DFT results

According to r2SCAN, Ga3AlN3P (space group R3m, No. 160) has a volume of 13.2 Å³ per atom. At the LDA level, YAl2 (space group P6/mmm, No. 191) ((0001)-plane biaxial strain: +1%) shows a volume of 20.1 Å³ per atom.